| crystal | space group | theory | (ρλ)_max (worst transport axis) [×10⁻¹⁶ Ω m²] |
|---|---|---|---|
| LaAuSn2 | Immm, orthorhombic | r2SCAN meta-GGA | 38.7 |